Computed values

[a mean-field microkinetic model on rev-vdW-DF2 (worse than guessing on published processes)] thermal-mode ALD Ru on Ru(0001) (precursor: RuO4, co-reactant: SiH(CH3)3), doses: 10 Pa for 2 s then 100 Pa for 10 s, with 5 s purges (remark: this model missed its lab check; no growth of Ru, with solid SiO2 favoured; that may be false, as this functional puts deposition too far uphill): net Ru deposition per ALD cycle at 200 °C = 0.00 atoms/nm²